Simulation summary

Task: estimate the r2SCAN+rVV10 result for a top Co atom (originally bonded to 5 O) on bare CoO(100) (1.42 nm² cell).
Answer: Bader charge q of the cobalt atom 1.30 e and shortest surface bond of the Co atom 2.09 Å

Task: estimate the HSE06 result for substrate-free 1L 2H-MoSe2 with one Co adatom (remark: such sites, shapes and spins missed their lab check).
Answer: Bader charge on Co (q = 0) 0.44 e, distance from Co to the nearest Se atom, charge state q = -1 2.34 Å, out-of-plane height of Co above the monolayer's outer atomic plane in the -1 charge state 1.27 Å and Bader charge on Co (q = -1) 0.40 e

Q: What does r2SCAN give for interstitial Co in 4H-SiC [P63mc]?
A: The Q_Bader(Co), q = +3 is 0.50 e, the Q_Bader(Co), q = +2 is 0.40 e, the Q_Bader(Co), q = +1 is 0.30 e, the Q_Bader(Co), q = 0 is -0.09 e and the Q_Bader(Co), q = -1 is -0.39 e.

Q: What does r2SCAN+rVV10 give for a top Co atom (originally bonded to 5 Cl) carrying 1 THF on CoCl2(10-14) slab (1.49 nm^2 surface supercell)?
A: The Bader charge q of the cobalt atom is 1.27 e, the overall QTAIM (Bader) charge of the ligands is 0.08 e, the outward shift of the Co atom is 0.30 Å, the shortest surface bond of the Co atom is 2.40 Å and the number of bonds still linking the Co atom to the surface is 5.

Q: What does r2SCAN give for a Co atom occupying an Al lattice site (Co_Al) in ordered Sc0.125Al0.875N [No. 8] (alloy with ordered site occupancy, 2a crystallographic site with 4 adjacent nitrogen atoms, 1.91 Å away on average)?
A: The Q_Bader(Co), q = +1 is 1.44 e, the Q_Bader(Co), q = 0 is 1.32 e, the Q_Bader(Co), q = -1 is 1.07 e and the Q_Bader(Co), q = -2 is 0.63 e.

Q: What does r2SCAN+rVV10 give for a Co atom occupying a B lattice site (Co_B) in h-BN (remark: this charge state isn't settled)?
A: The Q_Bader(Co), q = 0 is 1.22 e.

Q: What does r2SCAN+rVV10 give for the added Co atom (originally bonded to 3 Co) carrying 2 Cl and 2 NH3 on Co(0001) carrying one adatom (1.31 nm^2 surface supercell) (remark: a state may be metastable)?
A: The Bader charge q of the cobalt atom is 0.69 e, the overall QTAIM (Bader) charge of the ligands is -1.10 e, the outward shift of the Co atom is 0.28 Å, the shortest surface bond of the Co atom is 2.37 Å and the number of bonds still linking the Co atom to the surface is 3.

Task: estimate the r2SCAN+rVV10 result for Co on Mo's site in 2H-MoS2 [P63/mmc].
Answer: Q_Bader(Co), q = 0 0.75 e and Q_Bader(Co), q = -2 0.90 e